{"compound": "Ag grain boundary diffusion along the Σ9 (221)[1-10] symmetric tilt boundary in fcc Rh", "method": "RPBE", "remark": "the same calculation in r2SCAN missed its lab check", "energy of the segregated solute minus that at its most stable site in bulk Rh [eV]": -0.32}